First-principles data

Formula, Space group, System, Method, Result
GaTaC2, P6_3mc, -, PET-OMAD-S (machine-learned potential), shear modulus (Hill average) 59.50 GPa; Young's modulus (Hill average) 159.4 GPa; elastic constant C11 279.4 GPa; elastic constant C12 143.5 GPa; elastic constant C13 99.38 GPa; elastic constant C33 252.3 GPa
Pb4SSe2Te, C2/m, uniaxial [010] strain of -1%, PBE, "energy relative to the unstrained cell 0.522 meV/atom; uniaxial stress, positive in tension -0.547 GPa"
SiSn, P63mc, -, HSE06, computed smallest direct gap 0.788 eV
AlRe3, Fm-3m, -, PBEsol, longitudinal speed of sound in a polycrystal 5.198 km/s; transverse speed of sound in a polycrystal 2.468 km/s; elastic Debye temperature 340.6 K
ZrWC2, Pmm2, -, PBE, density of states within about 0.2 eV of the Fermi level 0.775 states/eV per atom; mean Fermi velocity 2.868 10⁵ m/s
PdNi3Al4, P4/mmm, -, PBEsol, density of states within about 0.2 eV of the Fermi level 0.385 states/eV per atom
TlAlPAs, Pmm2, at 1 GPa, PET-OMat-S (machine-learned potential), volume 25.3 Å³/atom
OsO3, Pm-3m, -, PBE, computed band gap 0.00 eV